Rb2KV3Cl18 in Imm2, #44 | DFT-PBEsol | average distance from Rb to its 12 nearest neighbors 3.447 Å